Simulation summary

Sn4Au2PdCo (space group C2/m)
functional: DFT-PBEsol
mean atomic volume: 19.9 Å³/atom

AgPt4Ba (space group F-43m)
functional: HISS
mean atomic volume: 19.1 Å³/atom